First-principles data

| Compound | System | Theory | Remark | Result |
|---|---|---|---|---|
| a-InGaZnO4 | O atom (bonded to 1 In, 1 Ga and 1 Zn; 3.84 Å from the defect) at interstitial H (charge -1; as H on metal; nearest metals In at 1.8 Å, Zn at 2.0 Å, In at 2.2 Å, In at 2.7 Å and Zn at 2.8 Å) | LAK on r²SCAN geometries | such values missed their lab check; a learned potential made the glass; usually not the lowest form at this charge | nuclear quadrupole coupling constant C_Q of ¹⁷O 4.47 MHz |
| RuO4 on clean monoclinic WO3(001) | 0.92 intact molecules per nm² | HSE06-D3//r²SCAN+rVV10 | not checked against measurements | E_ads (negative for stable adsorption) -0.81 eV |
| GaF3(01-12) with one added GaF3 unit | reaction Ga* + 3 F* + 3 Hacac(g) → Ga(acac)3(g) + 3 HF(g) at the added Ga atom (originally bonded to 6 F), 2.01 nm² cell | ωB97M-V//r²SCAN+rVV10 | r2SCAN+rVV10 missed its lab check on which materials etch | overall reaction energy, normalised to the number of atoms removed 1.43 eV |
| O adatom on a bare GaSb(110) slab | coverage of 0.63 nm⁻² | r²SCAN+rVV10 | - | Bader charge on the adsorbate (net, positive for electron loss) -1.24 e; VL shift upon adsorption 0.04 eV; magnitude of the net Hirshfeld spin moment on the adsorbate 0.00 Bohr magnetons |
| aqueous In(OH)F(H2O)-NHIn(OH)2(H2O) + HF2⁻ reaction (In–N cleavage, InN cluster model) | 3 extra explicit H2O, [etchant] = 1 M, incoming ligand coordinates to the metal first | LC-ωPBE-D3(BJ)/SMD//B3LYP-D4 | this method missed its lab check; the change with temperature is unreliable; the metal has fewer neighbors than in many solids, so may react far more easily than its film; the metal may hold too few waters; ωB97M-V's barriers on metals are below measured ones; forms with a further bridge, which can be much lower, were left out | per-bond log10 TST rate (rate in s⁻¹) for 1 M etchant at T = 80 °C 1.9 |
| amorphous Ga-Zn oxide (Ga:Zn = 5:1) | O atom (bonded to 2 Ga and 1 Zn at 1.81 to 1.99 Å), defect-free, quenched sample 2 | r2SCAN | such values missed their lab check; a learned potential made the glass | nuclear quadrupole coupling constant C_Q of ¹⁷O 5.61 MHz; η (EFG) 0.48 |
| La-doped layered hexagonal Ga0.75Sc0.25N (12.5% of cation sites, layers held flat) | fully relaxed Ga30Sc12La6N48 supercell, one special quasi-random structure | LDA | the same calculation in HSE06 missed its lab check | calculated E_gap (counting any defect levels) 1.4 eV |
| layered hexagonal (held flat) ZnO with Be on 16.7% of the cation sites | stress-free, one quasi-random Zn40Be8O48 cell | PBEsol | not checked against measurements | total energy relative to the wurtzite structure 175.1 meV per formula unit |
| sapphire (aluminium oxide) | substitutional copper impurity at the aluminum site, minimum-energy configuration at every charge state | r2SCAN | the supercell may bias an open shell's anisotropy; not checked against measurements | biaxial strain coefficient of the formation energy, (001) plane, tensile strain positive, charge state q = 0 -64 meV/%; ∂E_form/∂ε for [100] uniaxial loading with free lateral relaxation, tensile strain positive, charge 0 -23 meV/% |
| Si0.75Ge0.25(001)/SiO2 heterostructure with the Si0.75Ge0.25 epitaxially strained to Si | model's 2 Ge atoms bonded to four Si in the Si0.75Ge0.25 in a stack | PBEsol on HSE06 geometries | atoms' shifts narrowly missed their lab check; one small model of the interface; the alloy is an ordered stand-in | site-averaged Ge 2p XPS binding energy shift from the mean peak position inside the Si0.75Ge0.25 (initial-state approximation) -0.12 eV; minimum initial-state Ge 2p core-level shift relative to the mean line inside the Si0.75Ge0.25 -0.15 eV; top of the range of initial-state Ge 2p core-level shifts referenced to the average line inside the Si0.75Ge0.25 -0.09 eV |
| bare (0001) face of ruthenium | reaction Ru(chd)(CO)3 → C9H7O3Ru* + H* (by C-H scission; Ru(chd)(CO)3 = tricarbonyl(1,3-cyclohexadiene)ruthenium), 1.01 nm² surface unit cell | rev-vdW-DF2//r²SCAN+rVV10 | r2SCAN+rVV10 missed its lab check on barriers; a lower path may exist | transition-state energy relative to the adsorbed state 1.18 eV; ETS relative to the separated reactants -2.40 eV |
| the gas-phase dissociative ionization e⁻ + ZrCl3I → ZrCl3 + I⁺ + 2 e⁻ | - | CCSD(T)//ωB97X-D3(BJ) | not checked against measurements; includes a large, rough spin-orbit shift | Eth (thermochemical, 0 K) 13.62 eV |